Computed values

We ran r2SCAN on r2SCAN+rVV10 geometries on a surface Hf atom (bonded to 6 O, and to Cl of the adsorbate; 1.9 Å below the adsorbate-free surface's top heavy atom) beside intact adsorbed Cl2 on hydroxylated m-HfO2(-111) slab with 2.3 singly coordinated and 2.3 bridge-bonded OH groups per nm² of surface (surface concentration Γ = 0.76 nm⁻²) and found that its Bader effective charge of hafnium in the ground state is 2.63 e and its net Bader charge of the core-ionized hafnium atom, core-hole charge included is 2.76 e.
When a Hf atom (bonded to 4 Cl, and to 3 O of the surface) of intact adsorbed HfCl4 on amorphous Al2O3 with 7.2 OH per nm² (coverage 0.90 per nm²) is calculated with r2SCAN on r2SCAN+rVV10 geometries (remark: one small patch, and a learned potential made the glass; the surface is metastable, as it has a lower form; a bond of the surface opens), the Bader effective charge of hafnium in the ground state is 2.53 e, the net Bader charge of the core-ionized hafnium atom, core-hole charge included is 2.54 e and the number of electrons gained by the adsorbate on core-hole formation from Bader analysis, which overestimates the charge transfer is 0.34.
When interstitial O next to interstitial O in HfZrO4 in Pc (polar orthorhombic phase, Hf and Zr in alternate (001) planes, charge 0, on the O site with 2 Zr at 2.04 to 2.16 Å and 1 Hf at 2.13 Å) is calculated with r²SCAN, the Bader charge of one Hf atom 2.9 Å from the defect center is 2.66 e, the Bader charge of one O atom 3.0 Å from the defect center is -1.35 e, the Bader charge of one O atom 3.1 Å from the defect center is -1.34 e, the average net Bader charge of 2 oxygen atoms at a distance of 3.3 Å from the defect centre is -1.31 e, the Bader charge of one Hf atom 3.4 Å from the defect center is 2.66 e and the Bader charge of one O atom 3.4 Å from the defect center is -1.31 e.
When a Hf atom (in C6H16HfN2; bonded to 2 N, and to 2 O of the surface) of the adsorbed product of the step O-H* + O-Hf(NEtMe)3* → (O)2Hf(NEtMe)2* + HNEtMe (earlier: Hf(NEtMe)4 binds at O-H and loses NEtMe as HNEtMe) on a-SiO2 with OH coverage of 4.1 nm⁻² (surface concentration Γ = 0.69 nm⁻²) is calculated with r2SCAN on r2SCAN+rVV10 geometries (remark: one small patch, and a learned potential made the glass; the surface is metastable, as it has a lower form; the product may have lower forms), the Bader effective charge of hafnium in the ground state is 2.42 e, the net Bader charge of the core-ionized hafnium atom, core-hole charge included is 2.47 e and the number of electrons gained by the adsorbate on core-hole formation from Bader analysis, which overestimates the charge transfer is 0.29.
We ran r2SCAN on r2SCAN+rVV10 geometries on a Hf atom (bonded to 4 I, and to O of the surface) of intact adsorbed HfI4 on Si(100)-(2×1):H,OH with one of each on every dimer and all OH along the same edge of the row (surface concentration Γ = 0.85 nm⁻²) (remark: less sure, as electrons probably drifted into a level that the hole pulls down) and found that its net Bader charge of the core-ionized hafnium atom, core-hole charge included is 1.84 e and its number of electrons gained by the adsorbate on core-hole formation from Bader analysis, which overestimates the charge transfer is 0.22.
We ran r²SCAN on a Hf atom (bonded to 7 O at 2.06 to 2.76 Å; 4.0 Å into the amorphous HfO2 from the electrode's outer plane) in a stack of amorphous HfO2 sandwiched between two Pt(111) electrodes (remark: one small model of the interface; the stack has a lower, rebuilt form) and found that its Bader atomic charge Q_B(Hf) in the electronic ground state is 2.71 e and its number of screening electrons drawn onto the core-hole atom in states within roughly 1 eV of the Fermi energy is 0.04.
When Hf on Al's site at the antiphase boundary on (110) in RuAl in Pm-3m (with a shift of 1/2[1-11], after sliding sideways from the ideal structure) is calculated with r²SCAN, the Bader charge of Hf at the site nearest the fault plane is 1.53 e, the shortest interatomic distance from Hf at the site adjacent to the fault plane (closest site) is 2.614 Å, the Q_Bader(Hf), far from the fault is 1.62 e, the Hf nearest-neighbour distance far from the fault plane is 2.655 Å and the defect relaxation volume away from the fault, in the bulk-like region is 7.8 Å³.
We ran r²SCAN on interstitial O adjacent to a Hf-on-In substitution (O_i–Hf_In) in bixbyite indium sesquioxide in #206 (charge -1, on the In site with 6 O at 2.13 to 2.23 Å, atom: Hf with 7 O at 2.02 to 2.34 Å, part of the defect) and found that its ground-state partial charge on hafnium from Bader analysis is 2.63 e.
When a Hf atom (bonded to 5 O at 2.03 to 2.49 Å and 1 W at 3.23 Å; 2.7 Å into the monoclinic HfO2(010) from the electrode's outer plane) in a stack of monoclinic HfO2(010) between W(110) electrodes is calculated with r²SCAN (remark: one small model of the interface), the Bader atomic charge Q_B(Hf) in the electronic ground state is 2.33 e and the number of screening electrons drawn onto the core-hole atom in states within roughly 1 eV of the Fermi energy is 0.51.
We ran r²SCAN on Hf substituting for Al at the (112) antiphase boundary in nickel monoaluminide (NiAl) in #221 (rigid-body shift (1/2)[11-1]) and found that its Bader charge of Hf at the site nearest the fault plane is 1.37 e, its shortest interatomic distance from Hf at the site adjacent to the fault plane (closest site) is 2.533 Å, its Q_Bader(Hf), far from the fault is 1.49 e, its Hf nearest-neighbour distance far from the fault plane is 2.537 Å and its defect relaxation volume away from the fault, in the bulk-like region is 9.3 Å³.
We ran r2SCAN on r2SCAN+rVV10 geometries on a Hf atom (in Cl3Hf; bonded to 3 Cl, and to 2 Ge of the surface) of the adsorbed product of the step HfCl4 → HfCl3* + Cl* on p(2×2) asymmetric-dimer reconstruction of clean Ge(100) (surface concentration Γ = 0.78 nm⁻²) (remark: the product may have lower forms; less sure, as electrons probably drifted into a level that the hole pulls down) and found that its net Bader charge of the core-ionized hafnium atom, core-hole charge included is 1.81 e and its number of electrons gained by the adsorbate on core-hole formation from Bader analysis, which overestimates the charge transfer is 0.83.
When a Hf atom (in C6H18HfN3; bonded to 3 N, and to 2 O of the surface) of the adsorbed product of the step Hf(NMe2)4 → Hf(NMe2)3* + NMe2* on bare hexagonal La2O3(0001) (coverage 0.83 per nm²) is calculated with r2SCAN on r2SCAN+rVV10 geometries (remark: the product may have lower forms), the Bader effective charge of hafnium in the ground state is 2.42 e.
We ran r²SCAN on a H interstitial adjacent to a H interstitial (H_i–H_i) in zircon-type hafnium(IV) silicate (charge 0, atom: Hf with 8 O at 2.12 to 2.26 Å and 2 H at 2.22 Å, 2.2 Å from the defect) and found that its ground-state partial charge on hafnium from Bader analysis is 2.73 e and its Hf Bader charge variation ΔQ with respect to the perfect lattice is -0.01 e.